crystal  space group  functional  energy of formation [eV/atom]
Sc4SiPS2  I-4m2  r2SCAN  -1.75